Computed values

amorphous HfO2 with 6.7 OH per nm², reaction O-H* + Hf(MeCp)2Me(OMe) → O-Hf(MeCp)2(OMe)* + CH4 (Hf(MeCp)2Me(OMe) = methoxo(methyl)bis(methylcyclopentadienyl)hafnium), 1.19 nm² cell, gas at 10 Pa
functional: transition-state theory on r²SCAN+rVV10
remark: this method missed its lab check on sticking probabilities; a lower path may exist; one patch of a glass that a learned potential made; with estimated vibrations
log10 of the net rate per site in s⁻¹ at 150 °C, ignoring competing reactions: 0.6
log10 of the net rate per site in s⁻¹ at 250 °C, ignoring competing reactions: 1.3
log10 of the net rate per site in s⁻¹ at 350 °C, ignoring competing reactions: 0.4
log10 of the net rate per site in s⁻¹ at 450 °C, ignoring competing reactions: -0.3

SiHCl* dissociation to SiCl* + H* on the Ti$_{5}$Si$_{3}$(0001) surface exposing both Si and Ti
functional: harmonic transition-state theory on r²SCAN+rVV10//rev-vdW-DF2
remark: the same calculation in rev-vdW-DF2 missed its lab check on barriers; run without spin, with rev-vdW-DF2's change with spin added; the program warned about an electronic state; the barrier may be too low, as DFT didn't follow the whole path
log10(k$_{f}$/s⁻¹) at 200 °C: 4.5
log10(k$_{f}$/s⁻¹) at 300 °C: 6.0
log10(k$_{f}$/s⁻¹) at 400 °C: 7.0
log10 of the reverse rate constant in s⁻¹ at 300 °C, per site at unit coverages: 0.8

β-silicon nitride, $\mathrm{C_{Si}}$-$\mathrm{V_{Si}}$, charge 0, spin 1, about C1 symmetry, nucleus: N with 2 Si at 1.63 to 1.64 Å, 2.97 Å from the atom with the most spin
functional: r²SCAN on HSE06 geometries
remark: the ground state is unsure; in a test radical the isotropic part was over 25% off the all-electron value
a$_{iso}$(¹⁴N): 9.54 MHz
axial part b of the ¹⁴N hyperfine interaction (A∥ = a$_{iso}$ + 2b): 2.73 MHz

gas-phase dissociative ionization e⁻ + Ni(CO)3(py) → Ni(CO)2(py) + CO⁺ + 2 e⁻, py: pyridine
functional: r²SCAN-D4//ωB97X-D3(BJ)
remark: not checked against measurements
thermochemical reaction threshold ΔE(0 K): 15.19 eV

amorphous SiO$_{2}$ with 4.1×10¹⁴ OH/cm², reaction [CHO2]* + Ru(EtCp)2 → EtCp* + [CHO2]Ru(EtCp) (Ru(EtCp)2 = bis(ethylcyclopentadienyl)ruthenium) at a full inhibitor layer of HCOOH (bound by HCOOH + OH* → CHO2* + H2O; 4.1 per nm²), 1.45 nm² cell
functional: rev-vdW-DF2//r²SCAN+rVV10
remark: not checked against measurements; from a constrained structure, not a true saddle; one patch of a glass that a learned potential made; the slab has a lower form
saddle-point energy relative to the isolated reactants: 2.54 eV
transition-state energy relative to the adsorbed state: 3.26 eV

SiH2(CH3)2 adsorbed on Mo(110)
functional: rev-vdW-DF2
remark: some starts fell apart, so it may be short-lived
zero-point energy change on adsorption (ΔZPE): -0.06 eV
net adsorbate charge (Bader partitioning of the electron density): -0.54 e
adsorption-induced work function change at a coverage of one adsorbate per 1.12 nm²: -0.47 eV
highest harmonic vibrational frequency of the adsorbate: 3018 1/cm

one added water molecule (whole or as two hydroxyls) in amorphous Ga-Zn oxide (Ga:Zn = 2:1), at a site beside a void where it rests at charge 0 as two hydroxyls, with O bonded to Ga at 1.88 Å, Ga at 1.95 Å, and O bonded to Ga at 1.83 Å, Fermi level at the conduction band minimum, against water vapour
functional: DD-PBE0
remark: a learned potential made the glass; not checked against measurements, and a related check on crystals missed; without dispersion; one site in one model; includes a lasting rearrangement of the glass
formation energy at charge 0: -0.84 eV

rutile-structured TiO$_{2}$, (100) film clamped to the lattice of WO2, space group C2
functional: r²SCAN+rVV10
remark: not checked against measurements; one mode may be slightly unstable
fraction of O character at the top of the valence band: 0.93
fraction of Ti character at the top of the valence band: 0.07
Ti weight at the conduction band minimum (CBM): 0.92
O weight at the conduction band minimum (CBM): 0.08

polar o-HfO$_{2}$ with 3.12% of the cations replaced by Sr and 1.56% of the O sites left vacant as compensation, (001) film at +1% biaxial strain, one quasi-random Hf31SrO63 cell
functional: r²SCAN+rVV10
effective CN of Sr: 6.3
mean Sr bond length: 2.445 angstrom
effective CN of Hf: 6.6
mean Hf bond length: 2.135 angstrom
effective CN of O: 3.3
mean O bond length: 2.136 angstrom

Ir self-diffusion along the Σ3 (112)[1-10] symmetric tilt grain boundary in fcc Ir
functional: PBEsol
remark: the same calculation in r2SCAN missed its lab check
activation energy Q for diffusion parallel to [1$\bar{1}$0], incl. any defect formation: 3.34 eV
activation energy Q for diffusion parallel to [11$\bar{1}$], incl. any defect formation: 2.92 eV
activation energy in the easiest direction minus the bulk value: -1.79 eV

neutral Ir atom interacting with a neutral Bi atom in vacuum, lowest electronic state found, spin-unrestricted
functional: scalar-relativistic r²SCAN
⟨S**2⟩ at r = 1 Å: 2.01
⟨S**2⟩ at r = 1.1 Å: 2.01
⟨S**2⟩ at r = 1.2 Å: 2.01
⟨S**2⟩ at r = 1.3 Å: 2.02
⟨S**2⟩ at r = 1.4 Å: 2.01
⟨S**2⟩ at r = 1.5 Å: 0.00

gas-phase reaction SO2Cl2 → SOCl2 + O
functional: ωB97M-V//PBE0-D3(BJ)
remark: not checked against measurements
bond strength as the dissociation enthalpy at T = 298 K: 389.7 kJ mol⁻¹
ΔG (298 K, 1 bar): 343 kJ mol⁻¹
ΔG (500 K, 1 bar): 311 kJ mol⁻¹
ΔG (700 K, 1 bar): 279 kJ mol⁻¹

SiH adsorbed on the Si-terminated HfSi(210) surface (b < c < a)
functional: optB88-vdW//rev-vdW-DF2
remark: the same calculation in rev-vdW-DF2 missed its lab check
formation energy w.r.t. SiH$_{4}$(g) + H$_{2}$(g): -0.14 eV

reaction NiCl2* + SiCl3* → NiCl* + SiCl4* on Ni-terminated δ-Ni2Si(100) (axes b < a < c)
functional: RPBE//rev-vdW-DF2
remark: this method puts whole depositions too far uphill
reaction energy with each species adsorbed separately: 0.90 eV

hydroxylated bixbyite In$_{2}$O$_{3}$(111), with 3.4 bridging OH per nm², after replacing 2.3 OH per nm² by F, reaction OH(surface) + HF(g) → F(surface) + H2O(g), 1.78 nm² cell
functional: r²SCAN+rVV10
remark: not checked against measurements
coverage-averaged reaction energy, 0 → this coverage: -0.36 eV
interval-averaged reaction energy (coverage from 1.1/nm² to the current coverage): -0.32 eV

tetragonal germanium dioxide, $\mathrm{V_{Ge}}$, charge -4
functional: r2SCAN
O Bader charge averaged over 4 atoms of the type with the lower signed value among 2 types 2.0 Å from the defect center: -1.27 e
O Bader charge averaged over 2 atoms of the type with the higher signed value among 2 types 2.0 Å from the defect center: -1.20 e
mean Bader charge on 2 Ge atoms at 2.7 Å from the defect centre: 2.58 e
mean Bader charge on 8 Ge atoms at 3.4 Å from the defect centre: 2.56 e

HZO [Pc, monoclinic], $\mathrm{Pd_{i}}$, an ordered alloy, in the lowest form on its migration path
functional: HSE06
remark: a rival form or path lies close; not checked against measurements
defect relaxation volume for q = 0: 15.3 Å³

gaseous Re(OH), name: hydroxorhenium
functional: r²SCAN-D4//ωB97X-D3(BJ)
remark: not checked against measurements
vertical ionisation energy (VIE): 7.54 eV
adiabatic ionization energy: 7.50 eV
vertical electron affinity: 0.59 eV
electron affinity E(optimized neutral) − E(optimized anion): 0.74 eV
anion vertical detachment energy: 1.11 eV

bare W(110) vs. amorphous Si$_{3}$N$_{4}$, NH$_{2}$ and NH densities 4.3 and 4.3 nm⁻², initial uptake of HfI4 after the inhibitor 3-hexyne (100 Pa; a layer with a one-molecule gap in each cell wherever it stays), precursor at 10 Pa
functional: transition-state theory on rev-vdW-DF2//r²SCAN+rVV10 (no better than guessing on published processes)
remark: this method missed its lab check on sticking probabilities; first steps on ideal surfaces, not a film's selectivity; one patch of a glass that a learned potential made; the limits are for a further step that takes 1 s or no time; the slab has a lower form; this approach missed its lab check on selectivity; uptake on Si3N4 may be too high; uptake on W(110) may be too high
lower limit of log_10[R$_{uptake}$(W(110))/R$_{uptake}$(Si$_{3}$N$_{4}$)] at 350 °C: -1.4
upper limit of the common logarithm of the uptake rate on W(110) divided by that on Si$_{3}$N$_{4}$, 350 °C: 0.0

SiBr$_{2}$I$_{2}$* → SiBrI$_{2}$* + Br* on the Si-terminated TaSi$_{2}$(10$\bar{1}$2) surface
functional: RPBE//rev-vdW-DF2
remark: the path may rise further; only an estimate, as no saddle converged; further bonds break past the saddle
transition-state energy relative to the gas-phase reactant: 0.68 eV

diamond cubic silicon, $\mathrm{Cu_{Si}}$, charge -2, spin 1/2, about Cs symmetry, nucleus: Si with 4 Si at 2.36 to 2.37 Å, 2.37 Å from the atom with the most spin, mean of 2 alike
functional: r²SCAN on HSE06 geometries
remark: the isotropic part lacks core polarization
²⁹Si a$_{iso}$: -13.4 MHz
²⁹Si dipolar hyperfine coupling T (A∥ = a$_{iso}$ + 2T): -2.27 MHz

amorphous indium gallium zinc oxide with an atomic ratio of In:Ga:Zn = 2:2:1, O atom (bonded to 2 Ga and 1 Zn; 2.90 Å from the defect) at interstitial H (charge +1; as a hydroxyl; nearest metals Ga at 2.2 Å, Ga at 2.5 Å, Ga at 2.7 Å, In at 2.8 Å and Ga at 3.3 Å)
functional: HSE06 on r²SCAN geometries
remark: such values missed their lab check; a learned potential made the glass
¹⁷O quadrupolar coupling constant C_Q: 5.76 MHz

hydrogenated amorphous silicon carbonitride (SiCN:H) with 39% H (modelled as Si36N22C28H54), reaction Si-C + HF → Si-F + H-C of one molecule with one Si-C bond, at one 1.89 Å bond picked as typical, with the attacked Si bonded to 3 N and 1 C, and the leaving C to 2 H and 2 Si at angles of 107°, 110° and 115° to the bond
functional: r²SCAN+rVV10
remark: barely checked against measurements; the glass is a bond-switching model; probably about 0.2 eV too low, to judge by coupled cluster on molecules
TS energy (relative to the isolated molecule and bare glass): 1.69 eV
activation energy relative to the molecule's lowest-energy state next to the bond: 2.10 eV

subsurface N_i beneath Al/Ni-terminated NiAl(110), 1.4 N atoms/nm², most stable site up to 2.15 Å deep
functional: r²SCAN+rVV10 on rescaled rev-vdW-DF2 geometries
remark: the same calculation in rev-vdW-DF2 missed its lab check on pure metals
energy change on absorbing one nitrogen atom from NH$_{3}$ gas, leaving 3/2 H$_{2}$ in the gas phase (negative if energy is released): 1.60 eV
energy relative to the N adatom: 1.07 eV